Calculations on HfZr₂Ti₃NiAl₂ (Amm2) with GGA-PBEsol yield an average distance from Zr to its 2 nearest neighbors of 2.568 Å.